First-principles data

PBEsol predicts that Bi₄PtNi₃Ti₃ in Cm has an energy of mixing from Ti3Pt4Bi4 and Ti3Ni4Bi4 in the I-42m structure of 8.786 meV/atom.
r2SCAN gives a sheet of CrAlSe3 in Cmc21 (1 layer) (remark: doubtful: it includes the strain energy of another functional's geometry) an energy of formation of -0.92 eV per atom.